Computed values

amorphous In-Ga oxide (In:Ga = 1:2), Ga atom (bonded to 4 O; 3.88 Å from the defect) at an O vacancy (charge 0; the missing O was bonded to 3 Ga; nearest metals Ga at 1.6 Å, Ga at 2.0 Å, Ga at 2.1 Å, In at 3.3 Å and Ga at 3.4 Å) by r²SCAN (remark: not checked against measurements; a learned potential made the glass; includes a lasting rearrangement of the glass; with the core hole its sign may differ) -> initial-state gallium 1s core-electron binding energy minus its mean value in the film without defects 0.10 eV, initial-state chemical shift of the Ga 1s XPS binding energy from the same atom's defect-free value 0.15 eV
non-crystalline Ga-Zn oxide of metal composition Ga:Zn = 1:1, Ga atom (bonded to 4 O; to 5 O without the defect; 3.81 Å from the defect) at an O vacancy (charge 0; the missing O was bonded to 4 Zn; nearest metals Zn at 1.8 Å, Zn at 1.8 Å, Zn at 1.9 Å, Zn at 3.0 Å and Ga at 3.3 Å) by r²SCAN (remark: not checked against measurements; a learned potential made the glass; with the core hole its sign may differ) -> initial-state gallium 1s core-electron binding energy minus its mean value in the film without defects 0.02 eV, initial-state chemical shift of the Ga 1s XPS binding energy from the same atom's defect-free value 0.16 eV
amorphous 1:4:1 indium-gallium-zinc oxide, Ga atom (bonded to 5 O; 3.42 Å from the defect) at interstitial H (charge -1; as H on metal; nearest metals In at 1.8 Å, In at 3.0 Å, Ga at 3.1 Å, Ga at 3.2 Å and Ga at 3.2 Å) by r²SCAN (remark: not checked against measurements; a learned potential made the glass; usually not the lowest form at this charge; includes a lasting rearrangement of the glass; without the cell's charged background, about 0.2 eV higher per unit of positive charge; with the core hole its sign may differ) -> initial-state gallium 1s core-electron binding energy minus its mean value in the film without defects -0.10 eV, initial-state chemical shift of the Ga 1s XPS binding energy from the same atom's defect-free value -0.07 eV
amorphous 1:2:1 indium-gallium-zinc oxide, Ga atom (bonded to 4 O; 3.57 Å from the defect) at an O vacancy (charge +2; the missing O was bonded to 1 In and 2 Ga; nearest metals Ga at 2.1 Å, Ga at 2.3 Å, In at 3.2 Å, In at 3.4 Å and Ga at 3.5 Å) by r²SCAN (remark: not checked against measurements; a learned potential made the glass; the structure isn't a minimum in HSE06; includes a lasting rearrangement of the glass; without the cell's charged background, about 0.2 eV higher per unit of positive charge; with the core hole its sign may differ) -> initial-state gallium 1s core-electron binding energy minus its mean value in the film without defects -0.03 eV, initial-state chemical shift of the Ga 1s XPS binding energy from the same atom's defect-free value -0.28 eV
amorphous Ga2O3, Ga atom (bonded to 5 O; 3.32 Å from the defect) at an O vacancy holding one H (charge -1; as H on metal; the missing O was bonded to 3 Ga; nearest metals Ga at 1.5 Å, Ga at 1.7 Å, Ga at 2.0 Å, Ga at 3.1 Å and Ga at 3.3 Å) by r²SCAN (remark: not checked against measurements; a learned potential made the glass; metals trap two of the electrons; without the cell's charged background, about 0.2 eV higher per unit of positive charge; with the core hole its sign may differ) -> initial-state gallium 1s core-electron binding energy minus its mean value in the film without defects -0.01 eV, initial-state chemical shift of the Ga 1s XPS binding energy from the same atom's defect-free value 0.01 eV
amorphous Ga-Zn oxide (Ga:Zn = 2:1), Ga atom (with a share of the trapped electrons; neighbours O at 1.85, 1.88 and 1.90 Å; nearest metal Zn at 2.49 Å; 4.39 Å from the defect) at interstitial H (charge -1; as a hydroxyl; nearest metals Ga at 2.3 Å, Zn at 2.4 Å, Ga at 2.5 Å, Ga at 2.5 Å and Zn at 2.7 Å) by r²SCAN (remark: not checked against measurements; a learned potential made the glass; metals trap two of the electrons; includes a lasting rearrangement of the glass; without the cell's charged background, about 0.2 eV higher per unit of positive charge; with the core hole its sign may differ) -> initial-state gallium 1s core-electron binding energy minus its mean value in the film without defects 0.01 eV, initial-state chemical shift of the Ga 1s XPS binding energy from the same atom's defect-free value 0.44 eV
amorphous In-Ga-Zn oxide (In:Ga:Zn = 3:2:1), Ga atom (bonded to 4 O; 3.41 Å from the defect) at an O vacancy (charge 0; the missing O was bonded to 1 In, 1 Ga and 1 Zn; nearest metals Zn at 1.5 Å, Ga at 1.7 Å, In at 2.5 Å, In at 3.1 Å and Ga at 3.4 Å) by r²SCAN (remark: not checked against measurements; a learned potential made the glass; with the core hole its sign may differ) -> initial-state gallium 1s core-electron binding energy minus its mean value in the film without defects 0.19 eV, initial-state chemical shift of the Ga 1s XPS binding energy from the same atom's defect-free value -0.06 eV
amorphous 2:3:1 indium-gallium-zinc oxide, Ga atom (bonded to 5 O; to 4 O without the defect; 2.49 Å from the defect) at interstitial H (charge -1; as a hydroxyl; nearest metals In at 2.3 Å, Ga at 2.5 Å, Ga at 2.6 Å, Ga at 2.7 Å and Zn at 3.0 Å) by r²SCAN (remark: not checked against measurements; a learned potential made the glass; metals trap two of the electrons, and in HSE06 such forms are almost never as stable as charge +1; includes a lasting rearrangement of the glass; without the cell's charged background, about 0.2 eV higher per unit of positive charge; with the core hole its sign may differ) -> initial-state gallium 1s core-electron binding energy minus its mean value in the film without defects -0.07 eV, initial-state chemical shift of the Ga 1s XPS binding energy from the same atom's defect-free value 0.00 eV